Computed values

Cu2HgTiS4 (space group I-42m), uniaxially strained by +1.5% along [100] by hybrid DFT (HSE06) (remark: doubtful: two programs disagree under PBEsol) → harmonic mean of the directional hole effective masses 0.907 mₑ
alpha-AgGaO2 (space group R-3m), +1.6% [0001] uniaxial strain, lateral dimensions fixed by TASK (remark: doubtful) → harmonic mean of the directional hole effective masses 0.758 mₑ
GeH3Cl (space group Cmc2_1), (001)-plane biaxial strain: -1% by rVV10 (remark: doubtful) → harmonic mean of the directional hole effective masses 1.333 mₑ
YGaAl2N4 (space group C2/m), on the lattice of InGaAl2N4 by hybrid DFT (HSE06) (remark: doubtful) → harmonic mean of the directional hole effective masses 0.543 mₑ
C7H7NO2Se4 (space group P2_1/c), at the lattice parameters of C7H7NO2S4 by PBEsol+D3(BJ) → harmonic mean of the directional hole effective masses 2.513 mₑ
AlB4N5 (space group I-4m2), (100)-plane biaxial strain: -1.5% by DFT (r2SCAN) → harmonic mean of the directional hole effective masses 0.927 mₑ, total energy per atom referenced to zero strain 9.059 meV/atom, average in-plane normal stress (+ tensile, − compressive) -14.23 GPa
C6Cl2N2S4 (space group P2_1/c), P = 2 GPa by r²SCAN+D3(BJ) → harmonic mean of the directional hole effective masses 2.123 mₑ
Cu2PbSnSeTe3 (space group Ama2), at the lattice parameters of Cu2CdSnSeTe3 by DFT (PBEsol) → harmonic mean of the directional hole effective masses 0.363 mₑ
YSc6InN8 (space group C2/m) by DFT (r2SCAN) → harmonic mean of the directional hole effective masses 0.404 mₑ
CIn4Cl6O (space group R3m) by optB86b-vdW (remark: doubtful) → harmonic mean of the directional hole effective masses 0.983 mₑ
PNS2Cl6 (space group Immm) by r²SCAN+D3(BJ) → harmonic mean of the directional hole effective masses 1.317 mₑ
Cs2NaIrCl6 (space group Fm-3m) by DFT (r2SCAN) → harmonic mean of the directional hole effective masses 2.838 mₑ